According to PW6B95-D3(BJ)//ωB97X-D3(BJ), an intermediate of the gas-phase ligand exchange Rh(MeCp)(chd) + AlCl3 → Rh(chd)Cl + Al(MeCp)Cl2 (singlet, with both the old and the new bonds; chd: 1,3-cyclohexadiene) (remark: not checked against measurements) has a H − H(separated reactants) at 298 K of -44.6 kJ mol⁻¹.
At the r2SCAN-D4//ωB97X-D3(BJ) level, the gas-phase InCl3···Ga(CH3)3 adduct formed prior to ligand exchange to In(CH3)Cl2 and Ga(CH3)2Cl (spin multiplicity 1) (remark: not checked against measurements) shows a H − H(separated reactants) at 298 K of -47.6 kJ mol⁻¹.
According to r2SCAN-D4//ωB97X-D3(BJ), the product complex of the gas-phase ligand exchange Ta((CH3)3CN)(N(CH3)2)3 + SiH(CH3)3 → TaH((CH3)3CN)(N(CH3)2)2 + Si(CH3)3(N(CH3)2) (spin multiplicity 1) (remark: not checked against measurements) has a H − H(separated reactants) at 298 K of 6.3 kJ mol⁻¹.
At the r2SCAN-D4//ωB97X-D3(BJ) level, the reactant complex of the gas-phase abstraction Rh(MeCp)(chd) + Br → Rh(cyclo[CH2CHCHCHCHCH])(MeCp) + HBr (doublet; chd: 1,3-cyclohexadiene) (remark: not checked against measurements) shows a H − H(separated reactants) at 298 K of -142.9 kJ mol⁻¹.
According to PBE0-D3(BJ)//ωB97X-D3(BJ), the product complex of the gas-phase reaction Hf(CH3)2Cp2 + HOSiH2OSiH2OH → Hf(OSiH2OSiH2OH)(CH3)2Cp + CpH (singlet; path: direct proton transfer from the second OH; second reactant: a molecular model of a pair of neighbouring silanols; surface modeled: silica) (remark: not checked against measurements) has a H − H(separated reactants) at 298 K of -42.8 kJ mol⁻¹.
At the ωB97M-V//ωB97X-D3(BJ) level, the gas-phase ScH2Br···BH3 adduct formed prior to ligand exchange to ScH3 and BH2Br (spin multiplicity 1) (remark: not checked against measurements) shows a H − H(separated reactants) at 298 K of -241.8 kJ mol⁻¹.
According to ωB97M-V//ωB97X-D3(BJ), the product complex of the gas-phase ligand exchange VOCl3 + AlH(CH3)2 → VH(O)Cl2 + Al(CH3)2Cl (singlet) (remark: not checked against measurements) has a H − H(separated reactants) at 298 K of -135.7 kJ mol⁻¹.
According to r2SCAN-D4//ωB97X-D3(BJ), an intermediate of the gas-phase ligand exchange Rh(EtCp)(cod) + AlCl3 → Rh(cod)Cl + Al(EtCp)Cl2 (singlet, with both the old and the new bonds; cod: 1,5-cyclooctadiene) (remark: not checked against measurements) has a H − H(separated reactants) at 298 K of -48.7 kJ mol⁻¹.
According to PBE0-D3(BJ)//ωB97X-D3(BJ), the reactant complex of the gas-phase protolysis Al(C2H5)3 + CH3CH2OH → Al(CH3CH2O)(C2H5)2 + C2H6 (singlet) (remark: not checked against measurements) has a H − H(separated reactants) at 298 K of -83.4 kJ mol⁻¹.
According to ωB97M-V//ωB97X-D3(BJ), the reactant complex of the gas-phase protolysis TaH3Cp2 + CH3C(O)OH → TaH3(CH3C(O)O)Cp + CpH (spin multiplicity 1) (remark: not checked against measurements) has a H − H(separated reactants) at 298 K of -37.5 kJ mol⁻¹.
According to r2SCAN-D4//ωB97X-D3(BJ), the reactant complex of the gas-phase protolysis MoH2Cp2 + HBr → MoHCp2Br + H2 (spin multiplicity 1) (remark: not checked against measurements) has a H − H(separated reactants) at 298 K of -38.9 kJ mol⁻¹.
At the r2SCAN-D4//ωB97X-D3(BJ) level, an intermediate of the gas-phase ligand exchange WO2Cl2 + In(CH3)3 → WO2(CH3)Cl + In(CH3)2Cl (singlet, whose only reacting bonds are the old W-Cl and the new W-C) (remark: not checked against measurements) shows a H − H(separated reactants) at 298 K of -33.8 kJ mol⁻¹.
According to PW6B95-D3(BJ)//ωB97X-D3(BJ), the pre-reaction complex for the gas-phase abstraction reaction GeH4 + O → GeH3 + OH (in the S = 1 spin state) (remark: not checked against measurements) has a H − H(separated reactants) at 298 K of -3.0 kJ mol⁻¹.
According to ωB97M-V//ωB97X-D3(BJ), the reactant complex for gas-phase oxidative addition of CH3OH to IrCl(CO)2 to give IrH(CH3O)Cl(CO)2 (spin multiplicity 1) (remark: not checked against measurements) has a H − H(separated reactants) at 298 K of -123.6 kJ mol⁻¹.
At the r2SCAN-D4//ωB97X-D3(BJ) level, the reactant complex for gas-phase oxidative addition of N2H4 to RhH(PF3)3 to give RhH(NH2)2(PF3)3 (spin multiplicity 1) (remark: not checked against measurements) shows a H − H(separated reactants) at 298 K of -84.0 kJ mol⁻¹.
According to PW6B95-D3(BJ)//ωB97X-D3(BJ), an intermediate complex in the ligand exchange CuI + AlH(CH3)2 → CuH + Al(CH3)2I in the gas phase (S = 0, new bonds formed and old bonds not yet broken) (remark: not checked against measurements) has a H − H(separated reactants) at 298 K of -163.8 kJ mol⁻¹.
At the PW6B95-D3(BJ)//ωB97X-D3(BJ) level, the reactant complex of the gas-phase protolysis In(CH3O)(CH3)2 + CH3OH → In(CH3O)2(CH3) + CH4 (singlet) (remark: not checked against measurements) shows a H − H(separated reactants) at 298 K of -60.8 kJ mol⁻¹.
According to r2SCAN-D4//ωB97X-D3(BJ), an intermediate complex in the ligand exchange Rh(CH3)2Cl + Al(CH3)3 → Rh(CH3)3 + Al(CH3)2Cl in the gas phase (S = 0, new bonds formed and old bonds not yet broken) (remark: not checked against measurements) has a H − H(separated reactants) at 298 K of -190.9 kJ mol⁻¹.
At the r2SCAN-D4//ωB97X-D3(BJ) level, the pre-reactive complex for the protonolysis reaction Ta(CH3)3Cl2 + HI → Ta(CH3)2Cl2I + CH4 in the gas phase (spin multiplicity 1) (remark: not checked against measurements) shows a H − H(separated reactants) at 298 K of -6.5 kJ mol⁻¹.
At the PBE0-D3(BJ)//ωB97X-D3(BJ) level, the reactant complex of the gas-phase ligand exchange SiH(CH3)2(N(CH3)2) + BH3 → SiH2(CH3)(N(CH3)2) + BH2CH3 (spin multiplicity 1) (remark: not checked against measurements) shows a H − H(separated reactants) at 298 K of -147.3 kJ mol⁻¹.
At the PBE0-D3(BJ)//ωB97X-D3(BJ) level, the gas-phase Sc(C2H5)2Br···Zn(C2H5)2 adduct formed prior to ligand exchange to Sc(C2H5)3 and Zn(C2H5)Br (spin multiplicity 1) (remark: not checked against measurements) shows a H − H(separated reactants) at 298 K of -109.5 kJ mol⁻¹.
At the PW6B95-D3(BJ)//ωB97X-D3(BJ) level, the reactant complex of the gas-phase ligand exchange Ti(N(CH3)2)4 + BCl3 → Ti(N(CH3)2)3Cl + BCl2N(CH3)2 (spin multiplicity 1) (remark: not checked against measurements) shows a H − H(separated reactants) at 298 K of -156.1 kJ mol⁻¹.
According to PW6B95-D3(BJ)//ωB97X-D3(BJ), the pre-reactive complex for the protonolysis reaction Hf(CH3O)4 + N2H4 → Hf(NH2NH)(CH3O)3 + CH3OH in the gas phase (spin multiplicity 1) (remark: not checked against measurements) has a H − H(separated reactants) at 298 K of -62.1 kJ mol⁻¹.